With DFT-PBE, we obtain for the (110) surface of SnGe (F-43m) (8.8 Å film, hydrogen-capped) a slab thickness between the outermost non-H nuclei of 6.488 Å and a closest contact distance among atoms other than hydrogen of 2.660 Å. With DFT-PBE, we obtain for the (001) facet of Ge-III (9.0 Å thick hydrogen-passivated film) a slab thickness between the outermost non-H nuclei of 7.462 Å and a closest contact distance among atoms other than hydrogen of 2.443 Å. Calculations on the (0001) facet of 2H-Si (6.3 Å thick hydrogen-passivated film) with DFT-PBEsol yield a slab thickness between the outermost non-H nuclei of 3.901 Å and a closest contact distance among atoms other than hydrogen of 2.340 Å. Calculations on the (0001) surface of SiGe (R-3m) (6.4 Å film, hydrogen-capped) with DFT-PBEsol yield a slab thickness between the outermost non-H nuclei of 3.873 Å and a closest contact distance among atoms other than hydrogen of 2.338 Å. Calculations on the (110) surface of alpha-Sn (Fd-3m) (4.7 Å film, hydrogen-capped) with DFT (LDA) yield a slab thickness between the outermost non-H nuclei of 2.200 Å and a closest contact distance among atoms other than hydrogen of 2.762 Å. Calculations on the (100) surface of SnSi2Ge3 (I-4m2) (8.2 Å film, hydrogen-capped) with DFT-PBE yield a slab thickness between the outermost non-H nuclei of 6.282 Å and a closest contact distance among atoms other than hydrogen of 2.410 Å. With DFT-PBEsol, we obtain for the (11-20) facet of ordered Si0.5Ge0.25Sn0.25 (No. 156) (6.1 Å thick hydrogen-passivated film) a slab thickness between the outermost non-H nuclei of 4.287 Å and a closest contact distance among atoms other than hydrogen of 2.352 Å. With DFT-PBEsol, we obtain for the (11-20) facet of ordered Sn0.25Si0.25Ge0.5 (No. 160) (4.1 Å thick hydrogen-passivated film) a slab thickness between the outermost non-H nuclei of 2.143 Å and a closest contact distance among atoms other than hydrogen of 2.390 Å. With DFT-PBE, we obtain for the (11-20) facet of ordered Sn0.25Si0.75 (No. 156) (10.1 Å thick hydrogen-passivated film) a slab thickness between the outermost non-H nuclei of 8.441 Å and a closest contact distance among atoms other than hydrogen of 2.373 Å. Calculations on the (110) facet of SnGeSi (No. 12) (7.9 Å thick hydrogen-passivated film) with DFT-PBEsol yield a slab thickness between the outermost non-H nuclei of 7.288 Å and a closest contact distance among atoms other than hydrogen of 2.350 Å. Calculations on the (11-20) facet of ordered Ge0.25Si0.75 (No. 156) (11.7 Å thick hydrogen-passivated film) with DFT-PBE yield a slab thickness between the outermost non-H nuclei of 9.781 Å and a closest contact distance among atoms other than hydrogen of 2.358 Å. With DFT-r2SCAN, we obtain for the (0001) surface of SiSn (P-6m2) (20.9 Å film, hydrogen-capped) a slab thickness between the outermost non-H nuclei of 18.08 Å and a closest contact distance among atoms other than hydrogen of 2.368 Å. Calculations on the (10-10) facet of 4H-SiC (10.7 Å thick hydrogen-passivated film) with DFT (LDA) yield a slab thickness between the outermost non-H nuclei of 9.703 Å and a closest contact distance among atoms other than hydrogen of 1.865 Å. With DFT-PBEsol, we obtain for the (110) facet of diamond (C) (10.1 Å thick hydrogen-passivated film) a slab thickness between the outermost non-H nuclei of 8.755 Å and a closest contact distance among atoms other than hydrogen of 1.517 Å.